Computed values

At the HSE06 on r²SCAN geometries level, an O atom (bonded to 1 In, 1 Ga and 2 Zn; to 1 Ga and 2 Zn without the defect; 3.85 Å from the defect) at an O vacancy (charge +2; the missing O was bonded to 3 Ga; nearest metals Ga at 1.7 Å, Ga at 2.1 Å, Ga at 2.7 Å, Ga at 2.7 Å and In at 3.3 Å) in amorphous phase of InGaZnO4 (3 K/ps quench) (remark: such values missed their lab check; a learned potential made the glass; includes a lasting rearrangement of the glass) shows an electric quadrupole coupling constant C_Q of the O-17 nucleus of 2.85 MHz.